Calculations on FeB-type HfSi (010) (slab thickness = 3.8 Å) with GGA-PBEsol yield a surface energy γ of 2.18 J/m².
With GGA-PBEsol, we obtain for hexagonal FeSe a near-Fermi-level density of states (DOS, window half-width ≈ 0.4 eV) of 1.152 states/eV per atom, a spin polarization around the Fermi energy of -44.73 % and a maximum local spin moment of 2.189 μB.
With WC, we obtain for a neutral Ga vacancy (V_{Ga}) (site 3 of 5) in InGa5P2As4 (space group P3m1) (pure-element reservoirs, 36-atom supercell) (remark: doubtful: it includes the strain energy of another functional's geometry) a formation enthalpy of 1.38 eV.
Calculations on a two-dimensional (2D) nanosheet of ZrSiTe (space group P4/nmm) (1L) with rev-vdW-DF2 yield a work function of 4.94 eV.